r²SCAN predicts that interstitial H in a Mo(110)/m-HfO₂(010)/Mo(110) stack (in m-HfO₂, 3.5 Å from the electrode surface plane at interface 1, areal density 9.4×10¹³ cm⁻²) (remark: one site in one model; the defect moves or rebonds away from this site; only its sign was checked against measurements) has a change in n-type Schottky barrier height, ΔSBH_n (positive with rising EWF) of -0.08 eV.